Computed values

At the PBEsol+SOC level, the (100) Ce1 Cu1 O1 Te1 surface (P4/nmm) (film thickness 4.0 Å) shows a work function of 3.33 eV. According to mBEEF, B1 Co6 Sn2 (Fm-3m) (remark: doubtful) has a volume of 12.1 Å³ per atom. According to HSEsol, a (100) film of YbRu2Si2 (about 8 Å thick, with Au for the outermost Ru) has a calculated band gap of 0.00 eV. According to GGA-PBEsol, RbKCdO2 (I4mm) has a volume of 22.5 Å³ per atom. At the DFT-LDA level, a neutral P vacancy (site 1 of 3) in In4P3Sb (P1) (32-atom cell) (remark: doubtful) shows a net spin moment of the cell of 0.254 μB and a largest spin moment on one atom of 0.047 μB. At the HSE06 hybrid DFT level, a (110) surface slab of Co1 Ge4 Ir2 (thickness t ≈ 10 Å (ordered-cell indices), Si substitution at the outermost Ge sites) shows a calculated band gap of 0.00 eV. According to r2SCAN meta-GGA, an Ir atom occupying a Sn lattice site (Ir_Sn) in pyrite-type tin dioxide (1-in-8 replacement) has a substitution energy of 3.66 eV. According to HSE06 hybrid DFT, Al substituting for Hg in HgCr2Se4 (I41/amd) (1 in 4) has a substitution energy of -0.88 eV. At the WC level, Zr2NbRh (P4/mmm) shows a density of states within about 0.4 eV of the Fermi level of 1.004 states/eV per atom. At the GGA-PBEsol level, a W atom occupying a Ta lattice site (W_Ta) in Bi2 Na1 O6 Ta1 (R3) (1-in-4 replacement) shows a calculated widest gap near the Fermi level of 2.782 eV and a calculated gap between filled and empty levels of 0.000 eV. According to HSE06 hybrid DFT, Cd1 Hg4 Mg1 Te8 Zn2 (Cm) (remark: doubtful: it includes the strain energy of another functional's geometry) has an energy of mixing from CdHg2ZnTe4 and MgHg2ZnTe4 in the P3m1 structure of -0.021 meV/atom. According to SOGGA, Cu substituting for B in zinc-blende BP (F-43m) (6.25% Cu) (remark: doubtful) has a net spin moment of the cell of 0.402 μB and a largest spin moment on one atom of 0.068 μB. At the GGA-PBEsol level, Al1 Pt6 Sc1 (P4/mmm) shows a density of states within about 0.4 eV of the Fermi level of 0.550 states/eV per atom. According to r2SCAN meta-GGA, the (110) Hf1 In3 Sc2 surface (P4/mmm) (film thickness 4.5 Å) has a mean distance to the nearest neighbour of 3.068 Å, a distance between the film's outermost nuclei of 2.393 Å and a shortest distance between two atoms of 3.014 Å. At the HSEsol level, the (100) Mo2 Nb6 Ta1 surface (C2/m) (film thickness 19.5 Å) (remark: doubtful: it includes the strain energy of another functional's geometry) shows a surface energy of 3.21 J/m². At the GGA-PBEsol level, Mg2 Mn1 O6 Pb1 (R3) shows a bulk modulus of 161 GPa. At the GGA-PBEsol level, the (010) surface of BaMg2S3 (Immm) (12.9 Å film) shows a calculated band gap of 1.64 eV. At the r2SCAN meta-GGA level, a neutral vacancy on the Y sublattice (V_Y) in Ag1 Au1 Pd1 Y1 (I-4m2) (32-atom supercell, referenced to the pure elements) shows a formation energy of 2.91 eV. At the HSE06 hybrid DFT level, the (110) Ag8 Ni1 surface (I4/mmm) (film thickness 6.0 Å) shows a calculated band gap of 0.00 eV. At the PET-MAD-S 1.6 (machine-learned potential) level, Al3 As2 In1 P2 (Cm) shows a volume of 22.9 Å³ per atom. According to GGA-PBEsol, neutral Cu on the Ru site (Cu_Ru) in Cu2 O5 Ru1 (C2/m) (32-atom supercell, referenced to the pure elements) has a formation energy of 3.33 eV. At the HSE06 hybrid DFT level, the (010) Ge1 Se1 Sn1 Te1 surface (R3m) (film thickness 4.2 Å) shows an ionization energy of 4.99 eV. According to WC, the (001) B1 yttrium monoselenide surface (film thickness 11.4 Å) (remark: doubtful: it includes the strain energy of another functional's geometry) has a surface energy of 0.57 J/m². At the SevenNet-l3i5 (machine-learned potential) level, a neutral vacancy on the S sublattice (V_S) (site 3 of 4) in Cd7 S4 Se3 (R3m) (42-atom supercell, referenced to the pure elements) shows a formation energy of 2.68 eV.